Computed values

CsZnBi intermetallic [P4/nmm, tetragonal] by GGA-PBEsol => enthalpy of formation -0.26 eV per atom
Au$_{3}$Al intermetallic [I4/mcm, tetragonal] by GGA-PBEsol => enthalpy of formation -0.24 eV per atom